We ran transition-state theory with Eckart tunneling on CCSD(T)//ωB97X-D3(BJ) on the ligand-exchange reaction SiH(CH3)2(N(CH3)2) + BH3 → SiH2(CH3)(N(CH3)2) + BH2CH3 in the gas phase (remark: not checked against measurements; the pair may be trapped as a complex) and found that its log10 k_HPL at 100 °C (k in cm³/molecule/s) is -20.9, its log10 k_HPL at 200 °C (k in cm³/molecule/s) is -19.5, its log10 k_HPL at 300 °C (k in cm³/molecule/s) is -18.6 and its log10 k_HPL at 400 °C (k in cm³/molecule/s) is -17.9.
When the etch step (*O)2SiF2 + HF(g) → (*O)SiF3 + *OH (HF breaking the Si-O back bond; once the site has reacted with 1 HF) on amorphous SiO2 with 4.1 F per nm² (at the Si that starts bonded to F at 1.56, F at 1.57, O at 1.60 and O at 1.60 Å, whose 1.60 Å bond breaks, 1.45 nm² cell) is calculated with transition-state theory on HSE06-D3(BJ)//r²SCAN+rVV10 with a ωB97M-V cluster correction (remark: r2SCAN+rVV10 missed its lab check on barriers; one patch of a glass that a learned potential made; one site of one small amorphous model; the surface is metastable, as it has a lower form), the log10 of the elementary-step rate per free surface site in s⁻¹ from the gas at p = 1 Torr and T = 25 °C is -12.4, the log10 of the elementary-step rate per free surface site in s⁻¹ from the gas at p = 1 Torr and T = 250 °C is -6.3, the log10 of the elementary-step rate per free surface site in s⁻¹ from the gas at p = 1 Torr and T = 600 °C is -2.9, the log₁₀ of the surface reaction rate constant k (s⁻¹) from the adsorbed state at 25 °C is -7.4, the log₁₀ of the surface reaction rate constant k (s⁻¹) from the adsorbed state at 250 °C is 0.9 and the log₁₀ of the surface reaction rate constant k (s⁻¹) from the adsorbed state at 600 °C is 5.2.
When the band of the O-H stretch of hydrogen-bonded OH bonded to Si (one mode per cell) at the reacting site after the step O-SiH3* + H2O → O-SiH2(OH)* + H2 (earlier: SiH3(NiPr2) binds at O-H and loses NiPr2 as HNiPr2) on a-InGaZnO4 surface at a coverage of 6.9 OH/nm² (lateral cell size 1.2 nm²) is calculated with PBEsol (remark: one small patch, and a learned potential made the glass; the product may have lower forms), the mean internuclear distance r of the bonds taking part in the stretch is 1.027 Å.
We ran r2SCAN on Mo2C in Pbcn, No. 60 (ζ-Fe2N structure type, a < c < b setting, uniaxial tensile stress along [010] with all other stress components relaxed to zero) and found that its energy relative to the unstrained structure at 1% tensile strain is 1.5 meV/atom, its energy relative to the unstrained structure at 2.5% tensile strain is 8.9 meV/atom, its energy relative to the unstrained structure at 5% tensile strain is 34.0 meV/atom, its energy relative to the unstrained structure at 7.5% tensile strain is 72.2 meV/atom and its energy relative to the unstrained structure at 10% tensile strain is 120.9 meV/atom.